Computed values

monoclinic ordered Zr0.25Ti0.75Si (space group Pm, monoclinic), +2.25% shear strain between [001] and [010] by DFT (PBE) → D(E) averaged from about 0.2 eV below to about 0.2 eV above EF 0.315 states/eV per atom, E(ε) − E(0) 3.500 meV atom⁻¹, shear stress σs 3.219 GPa
SbAl3P3As (space group Pmm2) by DFT-LDA → D(E) averaged from about 0.2 eV below to about 0.2 eV above EF 0.245 states/eV per atom